First-principles data

optB88-vdW//rev-vdW-DF2 run on bond scission of adsorbed CNH that gives CN* and H* on molybdenum (321) (remark: not checked against measurements) finished: reaction energy at infinite separation of the adsorbed species = -0.81 eV
RPBE//rev-vdW-DF2 run on the reaction Me-amd* + NH3* → HMe-amd* + NH2* on Ru(10-11), HMe-amd: N,N'-dimethylacetamidine, Me-amd: N,N'-dimethylacetamidinate (remark: not checked against measurements) finished: reaction energy at infinite separation of the adsorbed species = 0.09 eV
rev-vdW-DF2//r²SCAN+rVV10 run on OH-terminated amorphous SiO2 (4.1 OH nm⁻²), reaction [CH3O3S]* + Hf(NMe2)4 → NMe2* + [CH3O3S]Hf(NMe2)3 (Hf(NMe2)4 = tetrakis(dimethylamido)hafnium) at a full inhibitor layer of methanesulfonic acid (bound by MeSO3H + OH* → CH3SO3* + H2O; 3.4 per nm²), 1.45 nm² periodic slab model (remark: not checked against measurements; one patch of a glass that a learned potential made; the separated products may be too high; the slab has a lower form) finished: ΔE_rxn (separated reactants → separated products) = -0.54 eV
rev-vdW-DF2 run on reaction Ir(CH2CHCH2)2* + O* → Ir(CH2CHCH2)(CH2CCH2)* + OH* on the Ir(111) surface (remark: this method puts whole depositions too far uphill) finished: reaction energy at infinite separation of the adsorbed species = -0.03 eV
rev-vdW-DF2 run on surface reaction (CH3)2NNH2_ads → N(CH3)2_ads + NH2_ads on Rh(111) with a N precoverage of 6.0 × 10¹⁴ atoms/cm², periodic surface cell of 1.01 square nanometres (remark: not checked against measurements; the layer has a lower arrangement that the search missed) finished: reaction energy at infinite separation of the adsorbed species = -0.35 eV